Computed values

r²SCAN+rVV10 predicts that InAsSSe₂ in P3m1 has a calculated E_gap of 0.67 eV.
r²SCAN+SOC gives PtRuMo₂Si₂ in Pmc2₁ ((1+1) SL) (remark: doubtful: it includes the strain energy of another functional's geometry) an E_f of -0.46 eV per atom.
MACE-MPA-0 (machine-learned potential) predicts that CoAgPtNiAl4 in Pmmm (1 + 1 superlattice) has a shear modulus (VRH average) of 53.76 GPa, an isotropic Young's modulus in the Voigt–Reuss–Hill (VRH) scheme of 145.2 GPa, a highest phonon frequency at q = 0 for the cell used in the calculation of 348.1 cm⁻¹, a Poisson's ratio from the Hill-averaged bulk and shear moduli of 0.351, an isotropic aggregate VP of 5.356 km/s and a speed of sound (shear waves, polycrystal) of 2.568 km/s.
LDA (VWN) predicts that a freestanding sheet of PbAt₂ (two monolayers stacked with a 180° twist, astatine above astatine) has a calculated E_gap of 1.69 eV.
r²SCAN+D3(BJ) predicts that a freestanding sheet of Sb₂SSe₂ (parallel-stacked bilayer, Se on top of S) has an electron affinity of 4.84 eV.
r2SCAN gives LaSc3As2P2 in Cmmm (1 + 1 superlattice) a mean P–neighbor distance (6 nearest neighbors) of 2.804 Å.
WC gives WFeP₂ in P6₃/mmc a density of electronic states g(E) within roughly 0.4 eV on either side of the Fermi level of 0.702 states/eV per atom.
PET-MAD-S 1.6 (machine-learned potential) predicts that Pt₂NbHfSi₂ in Pmn2₁ has a shear modulus (VRH average) of 80.76 GPa, an isotropic Young's modulus in the Voigt–Reuss–Hill (VRH) scheme of 213.1 GPa, a highest phonon frequency at q = 0 for the cell used in the calculation of 406.1 cm⁻¹, a Poisson's ratio from the Hill-averaged bulk and shear moduli of 0.320, an isotropic aggregate VP of 4.884 km/s and a speed of sound (shear waves, polycrystal) of 2.515 km/s.